Q: What does PBEsol give for adsorbed Si* on the (111) facet of Cu (copper) (#225) (hcp-hollow Si, 3-fold coordinated by terrace Cu in the middle of a terrace 12.4 Å across, non-reconstructed (557) slab with close-packed A-type edges (square microfacets), 7.6 Å of step per Si atom)?
A: The Δz above the unrelaxed top layer of the terrace is 1.66 Å and the closest Si-Cu contact is 2.27 Å.

Q: What does LAK on r²SCAN geometries give for a Zn atom (bonded to 4 O; 3.40 Å from the defect) at an O vacancy holding two H (charge +2; as one H on metal and a hydroxyl; the missing O was bonded to 2 Ga and 1 Zn; nearest metals Ga at 1.7 Å, Zn at 2.0 Å, Ga at 2.5 Å, Zn at 2.9 Å and Ga at 3.1 Å) in amorphous Ga-Zn oxide (Ga:Zn = 2:1) (remark: such values missed their lab check; a learned potential made the glass; includes a lasting rearrangement of the glass)?
A: The ⁶⁷Zn quadrupolar coupling constant C_Q is -21.6 MHz.

Task: estimate the RPBE//rev-vdW-DF2 result for the reaction TiCpCl3* → TiCpCl2* + Cl* on Si-terminated C54-TiSi2(111) precovered with 5.1 I per nm² (surface cell area 1.36 nm²) (remark: any barrier to entering the layer is left out).
Answer: Ea,app (from the gas-phase reactant) 1.21 eV

Q: What does LDA give for TiO2 in the rutile structure with Ga on 1 of the Ti sites and Li on 1 of the interstitial sites in 16 formula units (stress-free monoclinic cell (Cm), most stable ordering examined, axes of the rutile prototype with a ≤ b, constant-strain values for one domain at 0 K) (remark: the same calculation in r2SCAN+rVV10 missed its lab check; the rutile cell can't hold a distortion that may lower it; undoped rutile TiO2 comes out much too soft)?
A: The mean static dielectric constant ε0 is 104, the static relative permittivity along the a axis is 84.3, the b-axis static k value is 91.2 and the static dielectric constant along c is 137.

Q: What does ωB97M-V//ωB97X-D3(BJ) give for a gas-phase ligand-exchange intermediate (reactants ReF6 + BCl3, products ReClF5 + BCl2F) (doublet, old and new bonds simultaneously present) (remark: not checked against measurements; strong spin-orbit coupling is left out)?
A: The relative enthalpy at 298 K (vs. separated reactants) is 47.1 kJ/mol.

Task: estimate the r²SCAN ΔSCF result for Pt on Ge's site in rutile GeO2 (P42/mnm) (charge 0, atom: Ge with 6 O at 1.86 to 1.92 Å, 2.9 Å from the defect) (remark: such values missed their lab check).
Answer: Ge 2p core-level shift relative to the perfect crystal -0.16 eV, initial-state Ge 2p binding-energy shift with respect to the pristine crystal -0.13 eV and final-state contribution to the Ge 2p core-level shift relative to the perfect crystal -0.03 eV

Task: estimate the r²SCAN+rVV10 result for the reaction GeH4(g) + H* → GeH3* + H2(g) (exchange with a surface group; the molecule's H atom bonds to the surface group's H atom, and the rest of the molecule stays on the surface) at a surface In atom on InN(0001) surface with hydrogen adatoms (three-quarters of the surface atoms H-terminated, A = 1.30 nm² per cell) (remark: not checked against measurements).
Answer: precursor-state adsorption energy before reaction (negative = bound) -0.55 eV, reaction energy from separated reactants to separated products -0.47 eV, E_rxn with the gaseous product still adsorbed, relative to the separated reactants -0.64 eV and energy cost of desorbing the gaseous product from the surface 0.17 eV

Q: What does r²SCAN+rVV10 give for Cl-capped Ge(111) (Cl:Ge = 1:1 in the top layer) carrying 0.8 adsorbed O per nm² (1.25 nm² surface cell) (remark: a rebuilt layer, which a real surface needn't reach; this method missed its lab check on level shifts)?
A: The modification-induced vacuum level shift, measured against the potential deep inside the slab is 0.07 eV.

Task: estimate the RPBE//rev-vdW-DF2 result for the reaction Ru(cymene)(tmm)* → Ru(cyclo[C(CH(CH3)2)CHCHC(CH2)CHCH])(tmm)* + H* on Ru(0001) precovered with 7.5 CO per nm² (1.59 nm² cell, cymene: p-cymene, tmm: trimethylenemethane).
Answer: change in apparent activation energy relative to the clean surface, both measured from the gas phase 2.15 eV

Q: What does HSE06 give for a Re atom occupying a Be lattice site in wurtzite beryllium monoxide (#186)?
A: The r_min(Re–O), charge state q = -3 is 1.98 Å, the rhenium displacement from the lattice site in the -3 charge state is 0.30 Å, the r_min(Re–O), charge state q = -4 is 1.94 Å, the rhenium displacement from the lattice site in the -4 charge state is 0.46 Å, the r_min(Re–O), charge state q = -5 is 1.99 Å and the rhenium displacement from the lattice site in the -5 charge state is 0.43 Å.

Q: What does CCSD(T)//ωB97X-D3(BJ) give for the fragmentation of an isolated SiCl3(OAc) molecule into SiCl3⁻ and OAc upon electron attachment (remark: not checked against measurements)?
A: The 0 K thermochemical limit for the reaction is 2.18 eV.

Task: estimate the PBEsol on HSE06 geometries result for Cu on Hf's site in HfSiO4 (I41/amd) (charge 0, spin 3/2, about Cs symmetry, nucleus: O with 1 Si at 1.63 Å, 1 Cu at 1.98 Å and 1 Hf at 2.27 Å, 1.98 Å from the atom with the most spin) (remark: a lower, rearranged state exists; the ground state is unsure).
Answer: ¹⁷O Fermi contact term -21.4 MHz, ¹⁷O dipolar hyperfine coupling T (A∥ = a_iso + 2T) -7.04 MHz, ¹⁷O nuclear quadrupole coupling e²Qq/h 4.80 MHz and ∫(ρ↑ − ρ↓) dV over the atom's Voronoi cell 0.139 electrons